Computed values

## Cl3 In2 Na1 in No. 12
DFT (PBEsol) results
average volume per atom: 27.6 Å³/atom

## S6 Sn3 Te2 Ti1 in No. 156
r²SCAN+D3(BJ) results
average DOS within approximately ±0.4 eV of the Fermi level: 0.247 states/eV per atom

## Ba1 In1 Pt4 in No. 216
DFT (LDA) results
average DOS within approximately ±0.2 eV of the Fermi level: 0.305 states/eV per atom

## ordered CsCl0.2I0.8 in No. 71, in the Rb5ClI4 lattice
DFT (r2SCAN) results
average high-frequency dielectric constant: 2.848
n_∞ (orientational average): 1.688